Relaxed structures from a DFT study of Al(C2H5)I2 adsorbed on Al/Cu-terminated η2-CuAl(001) (axes b < c < a)

They can include metastable forms and reference structures, such as a clean host or a free molecule. Learned potentials proposed many of the starting structures, and made any amorphous part.

A slab (Al61C2Cu55H5I2), relaxed in rev-vdW-DF2 with the first 80 atoms held:
125
Lattice="11.861 0 0 -5.7262 10.3872 0 0 0 30" pbc="T T F"
Al 3.222 1.439 6
Cu 5.719 1.651 6.026
Al -0.295 3.516 6
Cu 2.202 3.728 6.026
Al 8.048 5.594 6
Cu -1.315 5.806 6.026
Al 4.531 7.671 6
Cu 7.028 7.883 6.026
Al 1.013 9.749 6
Cu 3.511 9.961 6.026
Al 8.217 1.863 6.053
Al 4.699 3.94 6.053
Al 1.182 6.018 6.053
Al -2.335 8.095 6.053
Al 6.008 10.173 6.053
Cu 1.074 1.818 7.314
Cu 9.417 3.895 7.314
Cu 5.9 5.973 7.314
Cu 2.382 8.05 7.314
Cu -1.135 10.128 7.314
Cu 10.333 1.429 7.399
Cu 6.815 3.507 7.399
Cu 3.298 5.584 7.399
Cu -0.219 7.662 7.399
Cu -3.737 9.739 7.399
Al 5.745 1.694 8.638
Al 2.228 3.772 8.638
Al -1.29 5.849 8.638
Al 7.054 7.926 8.638
Al 3.536 10.004 8.638
Al 2.954 0.985 8.86
Al -0.563 3.063 8.86
Al 7.78 5.14 8.86
Al 4.263 7.217 8.86
Al 0.745 9.295 8.86
Al 0.163 0.276 9.083
Al 8.507 2.353 9.083
Al 4.989 4.431 9.083
Al 1.472 6.508 9.083
Al -2.046 8.586 9.083
Cu 7.436 0.541 10.321
Cu 3.919 2.618 10.321
Cu 0.401 4.696 10.321
Cu -3.116 6.773 10.321
Cu 5.227 8.851 10.321
Cu 4.834 0.152 10.406
Cu 1.317 2.229 10.406
Cu -2.201 4.307 10.406
Cu 6.143 6.384 10.406
Cu 2.625 8.462 10.406
Al 9.552 0.107 11.668
Cu 0.189 0.319 11.694
Al 2.686 0.531 11.72
Al 6.035 2.185 11.668
Cu 8.532 2.397 11.694
Al -0.832 2.608 11.72
Al 2.517 4.262 11.668
Cu 5.015 4.474 11.694
Al 7.512 4.686 11.72
Al -1 6.34 11.668
Cu 1.497 6.551 11.694
Al 3.995 6.763 11.72
Al -4.518 8.417 11.668
Cu -2.02 8.629 11.694
Al 0.477 8.841 11.72
Cu 7.404 0.486 12.982
Cu 3.886 2.564 12.982
Cu 0.369 4.641 12.982
Cu -3.148 6.718 12.982
Cu 5.195 8.796 12.982
Cu 4.802 0.097 13.067
Cu 1.284 2.175 13.067
Cu -2.233 4.252 13.067
Cu 6.111 6.33 13.067
Cu 2.593 8.407 13.067
Al 0.214 0.362 14.305
Al 8.557 2.44 14.305
Al 5.04 4.517 14.305
Al 1.523 6.595 14.305
Al -1.995 8.672 14.305
Al 5.77 1.762 14.541
Al 2.268 3.843 14.532
Al -1.25 5.918 14.537
Al 7.098 7.996 14.531
Al 3.582 10.057 14.542
Al 2.959 1.04 14.736
Al 4.309 7.247 14.735
Al -0.535 3.118 14.758
Al 7.815 5.191 14.759
Al 0.774 9.344 14.765
Cu 7.692 0.975 16.13
Cu 10.246 1.293 16.068
Cu 6.737 3.364 16.074
Cu 3.208 5.455 16.076
Cu -0.295 7.532 16.052
Cu -3.808 9.599 16.073
Cu 4.195 3.055 16.18
Cu 0.667 5.148 16.194
Cu -2.848 7.225 16.198
Cu 5.476 9.303 16.177
Al 0.6 1.003 17.108
Al 8.926 3.062 17.143
Al 5.413 5.165 17.11
Al 1.906 7.275 17.137
Al -1.584 9.336 17.132
Cu 3.068 1.144 17.227
Cu 4.347 7.395 17.226
Cu -0.466 3.223 17.26
Al 2.017 3.388 17.309
Cu 7.873 5.303 17.261
Al -1.517 5.466 17.317
Al 6.817 7.556 17.306
Cu 0.852 9.475 17.278
Al 5.564 1.373 17.48
Al 3.343 9.692 17.478
Al 1.045 9.794 19.621
H 0.632 6.718 19.848
I 3.725 10.292 20.132
I 5.866 1.945 20.168
C 0.972 7.128 20.817
H 2.074 7.091 20.818
C 0.45 8.553 21.041
H -0.655 8.564 21.052
H 0.622 6.429 21.593
H 0.776 8.942 22.02

A slab (Al61C2Cu55H5I2), relaxed in rev-vdW-DF2 with the first 80 atoms held:
125
Lattice="11.861 0 0 -5.7262 10.3872 0 0 0 30" pbc="T T F"
Al 3.222 1.439 6
Cu 5.719 1.651 6.026
Al -0.295 3.516 6
Cu 2.202 3.728 6.026
Al 8.048 5.594 6
Cu -1.315 5.806 6.026
Al 4.531 7.671 6
Cu 7.028 7.883 6.026
Al 1.013 9.749 6
Cu 3.511 9.961 6.026
Al 8.217 1.863 6.053
Al 4.699 3.94 6.053
Al 1.182 6.018 6.053
Al -2.335 8.095 6.053
Al 6.008 10.173 6.053
Cu 1.074 1.818 7.314
Cu 9.417 3.895 7.314
Cu 5.9 5.973 7.314
Cu 2.382 8.05 7.314
Cu -1.135 10.128 7.314
Cu 10.333 1.429 7.399
Cu 6.815 3.507 7.399
Cu 3.298 5.584 7.399
Cu -0.219 7.662 7.399
Cu -3.737 9.739 7.399
Al 5.745 1.694 8.638
Al 2.228 3.772 8.638
Al -1.29 5.849 8.638
Al 7.054 7.926 8.638
Al 3.536 10.004 8.638
Al 2.954 0.985 8.86
Al -0.563 3.063 8.86
Al 7.78 5.14 8.86
Al 4.263 7.217 8.86
Al 0.745 9.295 8.86
Al 0.163 0.276 9.083
Al 8.507 2.353 9.083
Al 4.989 4.431 9.083
Al 1.472 6.508 9.083
Al -2.046 8.586 9.083
Cu 7.436 0.541 10.321
Cu 3.919 2.618 10.321
Cu 0.401 4.696 10.321
Cu -3.116 6.773 10.321
Cu 5.227 8.851 10.321
Cu 4.834 0.152 10.406
Cu 1.317 2.229 10.406
Cu -2.201 4.307 10.406
Cu 6.143 6.384 10.406
Cu 2.625 8.462 10.406
Al 9.552 0.107 11.668
Cu 0.189 0.319 11.694
Al 2.686 0.531 11.72
Al 6.035 2.185 11.668
Cu 8.532 2.397 11.694
Al -0.832 2.608 11.72
Al 2.517 4.262 11.668
Cu 5.015 4.474 11.694
Al 7.512 4.686 11.72
Al -1 6.34 11.668
Cu 1.497 6.551 11.694
Al 3.995 6.763 11.72
Al -4.518 8.417 11.668
Cu -2.02 8.629 11.694
Al 0.477 8.841 11.72
Cu 7.404 0.486 12.982
Cu 3.886 2.564 12.982
Cu 0.369 4.641 12.982
Cu -3.148 6.718 12.982
Cu 5.195 8.796 12.982
Cu 4.802 0.097 13.067
Cu 1.284 2.175 13.067
Cu -2.233 4.252 13.067
Cu 6.111 6.33 13.067
Cu 2.593 8.407 13.067
Al 0.214 0.362 14.305
Al 8.557 2.44 14.305
Al 5.04 4.517 14.305
Al 1.523 6.595 14.305
Al -1.995 8.672 14.305
Al 5.786 1.762 14.537
Al 2.271 3.841 14.532
Al -1.243 5.903 14.541
Al 7.078 7.993 14.542
Al 3.576 10.076 14.531
Al -0.518 3.094 14.736
Al 4.267 7.272 14.735
Al 2.989 1.037 14.758
Al 7.81 5.189 14.766
Al 0.773 9.35 14.759
Cu 10.245 1.299 16.073
Cu 6.739 3.378 16.052
Cu 3.228 5.443 16.076
Cu -2.86 7.206 16.129
Cu -0.306 7.524 16.074
Cu -3.814 9.597 16.068
Cu 7.702 0.994 16.198
Cu 4.187 3.069 16.195
Cu 0.65 5.148 16.18
Cu 5.505 9.287 16.177
Al 0.589 1.01 17.109
Al 8.942 3.12 17.131
Al 5.452 5.182 17.136
Al 1.911 7.234 17.109
Al -1.627 9.294 17.143
Cu -0.478 3.239 17.227
Cu 4.379 7.377 17.226
Cu 3.048 1.148 17.26
Al 5.519 1.31 17.317
Al 1.994 3.401 17.309
Cu 7.888 5.321 17.278
Cu 0.843 9.454 17.26
Al 3.327 9.618 17.306
Al -1.483 5.536 17.48
Al 6.874 7.607 17.479
Al 8.077 5.643 19.621
H 5.588 3.791 19.863
I 7.214 8.227 20.134
I -1.123 6.083 20.164
C 5.79 4.283 20.832
H 5.223 5.229 20.844
H 7.837 3.556 21.045
C 7.292 4.517 21.043
H 5.358 3.633 21.61
H 7.484 4.987 22.022

A slab (Al61C2Cu55H5I2), relaxed in rev-vdW-DF2 with the first 80 atoms held:
125
Lattice="11.861 0 0 -5.7262 10.3872 0 0 0 30" pbc="T T F"
Al 3.222 1.439 6
Cu 5.719 1.651 6.026
Al -0.295 3.516 6
Cu 2.202 3.728 6.026
Al 8.048 5.594 6
Cu -1.315 5.806 6.026
Al 4.531 7.671 6
Cu 7.028 7.883 6.026
Al 1.013 9.749 6
Cu 3.511 9.961 6.026
Al 8.217 1.863 6.053
Al 4.699 3.94 6.053
Al 1.182 6.018 6.053
Al -2.335 8.095 6.053
Al 6.008 10.173 6.053
Cu 1.074 1.818 7.314
Cu 9.417 3.895 7.314
Cu 5.9 5.973 7.314
Cu 2.382 8.05 7.314
Cu -1.135 10.128 7.314
Cu 10.333 1.429 7.399
Cu 6.815 3.507 7.399
Cu 3.298 5.584 7.399
Cu -0.219 7.662 7.399
Cu -3.737 9.739 7.399
Al 5.745 1.694 8.638
Al 2.228 3.772 8.638
Al -1.29 5.849 8.638
Al 7.054 7.926 8.638
Al 3.536 10.004 8.638
Al 2.954 0.985 8.86
Al -0.563 3.063 8.86
Al 7.78 5.14 8.86
Al 4.263 7.217 8.86
Al 0.745 9.295 8.86
Al 0.163 0.276 9.083
Al 8.507 2.353 9.083
Al 4.989 4.431 9.083
Al 1.472 6.508 9.083
Al -2.046 8.586 9.083
Cu 7.436 0.541 10.321
Cu 3.919 2.618 10.321
Cu 0.401 4.696 10.321
Cu -3.116 6.773 10.321
Cu 5.227 8.851 10.321
Cu 4.834 0.152 10.406
Cu 1.317 2.229 10.406
Cu -2.201 4.307 10.406
Cu 6.143 6.384 10.406
Cu 2.625 8.462 10.406
Al 9.552 0.107 11.668
Cu 0.189 0.319 11.694
Al 2.686 0.531 11.72
Al 6.035 2.185 11.668
Cu 8.532 2.397 11.694
Al -0.832 2.608 11.72
Al 2.517 4.262 11.668
Cu 5.015 4.474 11.694
Al 7.512 4.686 11.72
Al -1 6.34 11.668
Cu 1.497 6.551 11.694
Al 3.995 6.763 11.72
Al -4.518 8.417 11.668
Cu -2.02 8.629 11.694
Al 0.477 8.841 11.72
Cu 7.404 0.486 12.982
Cu 3.886 2.564 12.982
Cu 0.369 4.641 12.982
Cu -3.148 6.718 12.982
Cu 5.195 8.796 12.982
Cu 4.802 0.097 13.067
Cu 1.284 2.175 13.067
Cu -2.233 4.252 13.067
Cu 6.111 6.33 13.067
Cu 2.593 8.407 13.067
Al 0.214 0.362 14.305
Al 8.557 2.44 14.305
Al 5.04 4.517 14.305
Al 1.523 6.595 14.305
Al -1.995 8.672 14.305
Al 5.81 1.761 14.503
Al 2.255 3.86 14.503
Al -1.244 5.916 14.528
Al 7.094 7.995 14.529
Al 3.572 10.076 14.528
Al -0.533 3.108 14.747
Al 0.77 9.344 14.746
Al 2.983 1.033 14.775
Al 7.808 5.188 14.758
Al 4.291 7.265 14.758
Cu 10.279 1.271 16.076
Cu 4.164 3.033 16.109
Cu 6.725 3.357 16.079
Cu 3.212 5.432 16.079
Cu -2.87 7.202 16.146
Cu -0.331 7.537 16.076
Cu 5.484 9.273 16.146
Cu -3.819 9.6 16.071
Cu 7.694 0.977 16.182
Cu 0.658 5.132 16.182
Al 8.937 3.056 17.11
Al 5.409 5.142 17.128
Al 1.88 7.225 17.11
Cu -0.466 3.194 17.238
Cu 0.814 9.443 17.238
Cu 3.034 1.12 17.288
Al 5.468 1.248 17.255
Al 1.971 3.314 17.256
Cu 7.869 5.29 17.26
Al -1.519 5.455 17.302
Cu 4.351 7.367 17.259
Al 6.836 7.558 17.326
Al 3.303 9.613 17.302
Al 0.535 0.874 17.409
Al -1.701 9.2 17.408
Al 2.855 0.814 19.635
I 0.167 0.338 20.09
I -1.992 8.617 20.09
H 4.598 2.005 21.006
H 3.091 2.923 20.991
C 3.504 1.908 21.146
C 3.183 1.404 22.556
H 3.609 0.404 22.734
H 2.097 1.329 22.721
H 3.587 2.073 23.333

A slab (Al61C2Cu55H5I2), relaxed in rev-vdW-DF2 with the first 80 atoms held:
125
Lattice="11.861 0 0 -5.7262 10.3872 0 0 0 30" pbc="T T F"
Al 3.222 1.439 6
Cu 5.719 1.651 6.026
Al -0.295 3.516 6
Cu 2.202 3.728 6.026
Al 8.048 5.594 6
Cu -1.315 5.806 6.026
Al 4.531 7.671 6
Cu 7.028 7.883 6.026
Al 1.013 9.749 6
Cu 3.511 9.961 6.026
Al 8.217 1.863 6.053
Al 4.699 3.94 6.053
Al 1.182 6.018 6.053
Al -2.335 8.095 6.053
Al 6.008 10.173 6.053
Cu 1.074 1.818 7.314
Cu 9.417 3.895 7.314
Cu 5.9 5.973 7.314
Cu 2.382 8.05 7.314
Cu -1.135 10.128 7.314
Cu 10.333 1.429 7.399
Cu 6.815 3.507 7.399
Cu 3.298 5.584 7.399
Cu -0.219 7.662 7.399
Cu -3.737 9.739 7.399
Al 5.745 1.694 8.638
Al 2.228 3.772 8.638
Al -1.29 5.849 8.638
Al 7.054 7.926 8.638
Al 3.536 10.004 8.638
Al 2.954 0.985 8.86
Al -0.563 3.063 8.86
Al 7.78 5.14 8.86
Al 4.263 7.217 8.86
Al 0.745 9.295 8.86
Al 0.163 0.276 9.083
Al 8.507 2.353 9.083
Al 4.989 4.431 9.083
Al 1.472 6.508 9.083
Al -2.046 8.586 9.083
Cu 7.436 0.541 10.321
Cu 3.919 2.618 10.321
Cu 0.401 4.696 10.321
Cu -3.116 6.773 10.321
Cu 5.227 8.851 10.321
Cu 4.834 0.152 10.406
Cu 1.317 2.229 10.406
Cu -2.201 4.307 10.406
Cu 6.143 6.384 10.406
Cu 2.625 8.462 10.406
Al 9.552 0.107 11.668
Cu 0.189 0.319 11.694
Al 2.686 0.531 11.72
Al 6.035 2.185 11.668
Cu 8.532 2.397 11.694
Al -0.832 2.608 11.72
Al 2.517 4.262 11.668
Cu 5.015 4.474 11.694
Al 7.512 4.686 11.72
Al -1 6.34 11.668
Cu 1.497 6.551 11.694
Al 3.995 6.763 11.72
Al -4.518 8.417 11.668
Cu -2.02 8.629 11.694
Al 0.477 8.841 11.72
Cu 7.404 0.486 12.982
Cu 3.886 2.564 12.982
Cu 0.369 4.641 12.982
Cu -3.148 6.718 12.982
Cu 5.195 8.796 12.982
Cu 4.802 0.097 13.067
Cu 1.284 2.175 13.067
Cu -2.233 4.252 13.067
Cu 6.111 6.33 13.067
Cu 2.593 8.407 13.067
Al 0.214 0.362 14.305
Al 8.557 2.44 14.305
Al 5.04 4.517 14.305
Al 1.523 6.595 14.305
Al -1.995 8.672 14.305
Al 5.781 1.763 14.53
Al 2.274 3.836 14.533
Al -1.253 5.924 14.535
Al 7.105 7.973 14.542
Al 3.578 10.097 14.492
Al 7.823 5.171 14.736
Al 2.982 1.036 14.764
Al -0.533 3.111 14.757
Al 4.267 7.283 14.752
Al 0.772 9.338 14.753
Cu 3.195 5.471 16.047
Cu 10.251 1.279 16.077
Cu 6.722 3.37 16.073
Cu 0.654 5.119 16.147
Cu -0.273 7.5 16.096
Cu 5.509 9.27 16.115
Cu -3.822 9.59 16.089
Cu 7.689 0.975 16.176
Cu 4.179 3.073 16.203
Cu -2.87 7.219 16.195
Al 0.586 0.991 17.132
Al 8.931 3.083 17.104
Al 5.405 5.188 17.126
Al -1.618 9.285 17.127
Cu 7.862 5.302 17.224
Cu 4.356 7.38 17.244
Al 3.266 9.539 17.186
Cu 3.047 1.143 17.265
Al 5.518 1.284 17.301
Cu -0.472 3.218 17.261
Al 2.003 3.407 17.332
Al -1.516 5.476 17.318
Cu 0.841 9.412 17.256
Al 1.841 7.083 17.431
Al 6.841 7.578 17.494
Al 4.165 8.059 19.534
H 9.968 0.938 19.591
I 2.027 6.315 20.119
I 6.884 7.866 20.244
C 10.12 0.491 20.588
H 2.554 9.704 20.593
H 11.207 0.363 20.719
C 3.639 9.554 20.739
H 9.788 1.237 21.328
H 3.752 9.159 21.766

A slab (Al61C2Cu55H5I2), relaxed in rev-vdW-DF2 with the first 80 atoms held:
125
Lattice="11.861 0 0 -5.7262 10.3872 0 0 0 30" pbc="T T F"
Al 3.222 1.439 6
Cu 5.719 1.651 6.026
Al -0.295 3.516 6
Cu 2.202 3.728 6.026
Al 8.048 5.594 6
Cu -1.315 5.806 6.026
Al 4.531 7.671 6
Cu 7.028 7.883 6.026
Al 1.013 9.749 6
Cu 3.511 9.961 6.026
Al 8.217 1.863 6.053
Al 4.699 3.94 6.053
Al 1.182 6.018 6.053
Al -2.335 8.095 6.053
Al 6.008 10.173 6.053
Cu 1.074 1.818 7.314
Cu 9.417 3.895 7.314
Cu 5.9 5.973 7.314
Cu 2.382 8.05 7.314
Cu -1.135 10.128 7.314
Cu 10.333 1.429 7.399
Cu 6.815 3.507 7.399
Cu 3.298 5.584 7.399
Cu -0.219 7.662 7.399
Cu -3.737 9.739 7.399
Al 5.745 1.694 8.638
Al 2.228 3.772 8.638
Al -1.29 5.849 8.638
Al 7.054 7.926 8.638
Al 3.536 10.004 8.638
Al 2.954 0.985 8.86
Al -0.563 3.063 8.86
Al 7.78 5.14 8.86
Al 4.263 7.217 8.86
Al 0.745 9.295 8.86
Al 0.163 0.276 9.083
Al 8.507 2.353 9.083
Al 4.989 4.431 9.083
Al 1.472 6.508 9.083
Al -2.046 8.586 9.083
Cu 7.436 0.541 10.321
Cu 3.919 2.618 10.321
Cu 0.401 4.696 10.321
Cu -3.116 6.773 10.321
Cu 5.227 8.851 10.321
Cu 4.834 0.152 10.406
Cu 1.317 2.229 10.406
Cu -2.201 4.307 10.406
Cu 6.143 6.384 10.406
Cu 2.625 8.462 10.406
Al 9.552 0.107 11.668
Cu 0.189 0.319 11.694
Al 2.686 0.531 11.72
Al 6.035 2.185 11.668
Cu 8.532 2.397 11.694
Al -0.832 2.608 11.72
Al 2.517 4.262 11.668
Cu 5.015 4.474 11.694
Al 7.512 4.686 11.72
Al -1 6.34 11.668
Cu 1.497 6.551 11.694
Al 3.995 6.763 11.72
Al -4.518 8.417 11.668
Cu -2.02 8.629 11.694
Al 0.477 8.841 11.72
Cu 7.404 0.486 12.982
Cu 3.886 2.564 12.982
Cu 0.369 4.641 12.982
Cu -3.148 6.718 12.982
Cu 5.195 8.796 12.982
Cu 4.802 0.097 13.067
Cu 1.284 2.175 13.067
Cu -2.233 4.252 13.067
Cu 6.111 6.33 13.067
Cu 2.593 8.407 13.067
Al 0.214 0.362 14.305
Al 8.557 2.44 14.305
Al 5.04 4.517 14.305
Al 1.523 6.595 14.305
Al -1.995 8.672 14.305
Al 2.262 3.843 14.529
Al -1.254 5.912 14.525
Al 7.091 7.989 14.524
Al 3.582 10.069 14.528
Al 5.766 1.73 14.589
Al 2.944 1.035 14.729
Al -0.536 3.106 14.743
Al 7.803 5.179 14.733
Al 4.288 7.263 14.745
Al 0.793 9.31 14.729
Cu 7.68 0.964 16.115
Cu 10.225 1.31 16.072
Cu 4.172 3.037 16.117
Cu 6.737 3.373 16.078
Cu 3.247 5.432 16.075
Cu -0.306 7.511 16.063
Cu -3.828 9.59 16.062
Cu 0.661 5.125 16.164
Cu -2.86 7.207 16.169
Cu 5.478 9.284 16.164
Al 0.57 0.985 17.116
Al 1.896 7.207 17.117
Al -1.602 9.339 17.096
Cu 3.03 1.141 17.213
Cu -0.475 3.208 17.236
Cu 7.856 5.268 17.218
Cu 4.347 7.364 17.238
Cu 0.845 9.437 17.214
Al 2.021 3.395 17.319
Al -1.559 5.401 17.26
Al 6.791 7.473 17.26
Al 3.307 9.642 17.319
Al 8.857 2.955 17.399
Al 5.347 5.026 17.404
Al 5.561 1.382 17.487
Al 5.928 2.009 19.936
I 8.637 2.377 20.091
I 4.958 4.553 20.107
H -0.18 9.402 20.616
C 0.185 9.934 21.511
H 1.285 9.885 21.484
H 4.306 1.023 21.615
C 5.409 0.999 21.553
H -0.146 9.356 22.389
H 5.778 1.514 22.456
